Computed values

O6Si2Sn (C222) by DFT-PBEsol (remark: doubtful: the cell and its end members may not have kept one structure) => energy of mixing from SiO2 and SnO2 in the P6222 structure 2.940 meV/atom